Computed values

B20 PtAl [P2_13], (0 0 1) face, film thickness 7.4 Å by DFT-r2SCAN => density of states within about 0.2 eV of the Fermi level 0.297 states/eV per atom
titanium molybdenum silicide (TiMoSi4) [F222], (1 1 0) face, film thickness 8.0 Å by DFT (LDA) => density of states within about 0.2 eV of the Fermi level 0.517 states/eV per atom
ordered In0.25Ga0.75P [Cm], (0 1 0) face, film thickness 9.8 Å by DFT-PBEsol => ionization energy 5.28 eV
W2Co2BP [Pmn21], (010) surface, 11.7 Å film by PW91 => work function 5.01 eV
WMoGeSi3 [Amm2] by DFT-PBE => lowest optical phonon at the zone centre (negative if imaginary) 147.9 cm⁻¹
wurtzite Si0.5Ge0.5 [P6_3mc], (11-20) face, H-terminated 7.9 Å slab by DFT-PBE => surface energy relative to the bulk and H2 molecules 0.238 J/m²
palladium nickel germanide (Pd4Ni2Ge3) [Amm2] by TPSS => calculated band gap 0.00 eV
rammelsbergite (NiAs2), (0 0 1) face, film thickness 8.8 Å by DFT (LDA) => density of states within about 0.2 eV of the Fermi level 0.496 states/eV per atom
SnGe2Te2Se [P1] by DFT (LDA) => volume 26.3 Å³/atom
intermetallic Hf2VRh [P4/mmm] by DFT-PBE => calculated band gap 0.00 eV
MgAg2SiS4 [I-4], neutral Si self-interstitial, pure-element reservoirs, 32-atom supercell by PET-OMat-S (machine-learned potential) => defect formation energy 2.54 eV
Au, (001) film, about 10 Å thick, with Fe for the outermost Au by RPBE => density of states within about 0.2 eV of the Fermi level 1.125 states/eV per atom, spin polarisation near the Fermi level -72.59 %, largest spin moment on one atom 3.095 μB
Al3GaP2Br2, 2D sheet by SevenNet-l3i5 (machine-learned potential) => energy of formation -0.44 eV/atom
KO3Br [R3m], (11-20) face, film thickness 15.1 Å by DFT-HSE06 => calculated band gap 5.64 eV
pyrite-type PtSb2 [Pa-3], (0 0 1) face, film thickness 6.5 Å by DFT-PBEsol => calculated smallest direct gap 0.301 eV; vs lab value: bulk PtSb2 (Pa-3): smallest direct gap = 0.4 eV
ordered CaSn0.5Ge0.5 [Amm2], (0 1 0) face, film thickness 9.3 Å by DFT-PBEsol => density of states within about 0.2 eV of the Fermi level 0.663 states/eV per atom
Sc2InGaN4 [R-3m], neutral N vacancy (next to 3 Ga and 3 Sc), 32-atom cell, from the pure elements by DFT-PBEsol => defect formation energy 3.20 eV
zirconium oxide (ZrO2) [P4_2/nmc] by DFT-PBE => calculated smallest direct gap 4.186 eV; vs lab value: ZrO2 (tetragonal, P42/nmc): smallest direct gap = 5.87 eV (film, nanostructure, 5 nm layers in Al2O3 nanolaminate, Al2O3 absorption subtracted, optical transmission and reflection)
HfZrO4 [Pc], (010) surface, 10.6 Å film by DFT-PBE => electron affinity 3.08 eV
intermetallic AgCuAl, (100) thin film, t ≈ 8 Å, outermost Ag atoms replaced with Pt by DFT-PBE (remark: doubtful) => density of states within about 0.2 eV of the Fermi level 0.370 states/eV per atom
ScZrGa2Ge2 [Amm2], neutral Ga vacancy (site 1 of 2), 36-atom cell, from the pure elements by DFT-PBEsol => defect formation energy 1.05 eV
rock-salt MgS [Fm-3m], (001) surface, 15.5 Å film by DFT-PBEsol => surface energy 0.50 J/m2
ordered Ga0.2Al0.8P [I-4m2], (1 0 0) face, film thickness 3.9 Å by DFT-HSE06 => ionization energy 6.48 eV
intermetallic WMo5 [C2/m], (1 0 0) face, film thickness 11.5 Å by DFT-r2SCAN => mean distance to the nearest neighbour 2.620 Å, distance between the film's outermost nuclei 9.985 Å, shortest distance between two atoms 2.514 Å
Si2CGe [P3m1] by DFT-PBE => lattice constant a 3.463 Å, lattice constant c 5.949 Å
wurtzite SiC, (10-10) face, H-terminated 10.7 Å slab by HSE06@PBE => calculated smallest direct gap 4.022 eV; vs lab value: bulk SiC (3C, F-43m): smallest direct gap = 6.0 eV (298 K)
Pb5Sn2S4Se3 [C2], neutral vacant S site (site 4 of 4), pure-element reservoirs, 28-atom supercell by DFT-PBEsol => defect formation energy 2.17 eV
ZrSnSe2S2 [P2/m], 2D sheet, 1L by PBE+D3(BJ) => density of states within about 0.2 eV of the Fermi level 0.182 states/eV per atom
ordered GaP0.5Sb0.5 [P3m1] by DFT-PBE => density of states within about 0.2 eV of the Fermi level 0.040 states/eV per atom
CdI2-type SnSe2, 2D sheet, N = 2 layers by PBE+D3(BJ) => ionization energy 5.93 eV
CdSe [Fm-3m], (001) surface, 17.2 Å film by DFT-PBE => mean distance to the nearest neighbour 2.814 Å, distance between the film's outermost nuclei 14.56 Å, shortest distance between two atoms 2.766 Å
cubic perovskite BaRuO3 by DFT-PBE => density of states within about 0.4 eV of the Fermi level 0.533 states/eV per atom, spin polarisation near the Fermi level -4.80 %, largest spin moment on one atom 1.089 μB